NaLiCO3 in P-62m by HSE -> high-frequency dielectric constant ε_∞ 2.19, RI 1.48, refractive index anisotropy (Δn) 0.139, reflectance in the transparent region below the gap 0.038, clamped-ion polarisability 4.48 Å³ per formula unit [observed: NaLiCO3 (triclinic): size of the birefringence = 0.126 (single crystal, approximate)]
Ba2PdF6 in Cmce by HSE -> high-frequency dielectric constant ε_∞ 2.36, RI 1.54, refractive index anisotropy (Δn) 0.025, reflectance in the transparent region below the gap 0.045, clamped-ion polarisability 12.2 Å³ per formula unit
Li2O2 in P-62m by HSE -> high-frequency dielectric constant ε_∞ 2.69, RI 1.64, refractive index anisotropy (Δn) 0.302, reflectance in the transparent region below the gap 0.059, clamped-ion polarisability 2.76 Å³ per formula unit
HgZn3Se4 in Pmn21 by r2SCAN and r2SCAN+rVV10 -> high-frequency dielectric constant ε_∞ 7.17, lattice contribution to the static dielectric constant 4.08, RI 2.68, refractive index anisotropy (Δn) 0.040, reflectance in the transparent region below the gap 0.208, clamped-ion polarisability 30.7 Å³ per formula unit